Calculated properties

* RbSn2VBr8 (#2): r²SCAN+U+rVV10 V 3d-band center vs. VBM (occupied states) -1.91 eV, Br 4p electron count per atom (filled states) 5.4, Br 4p-band center vs. VBM (occupied states) -2.21 eV
* CoAs2O6 (#162): r²SCAN+U V/N 9.9 Å³/atom
* CsGaThS4 (#11): r²SCAN with spin–orbit coupling band gap E_g including spin-orbit coupling (r2SCAN) 2.59 eV
* CoTh6Cl15 (#229): r²SCAN+rVV10 energy separation ΔE to the next valence band 0.00 eV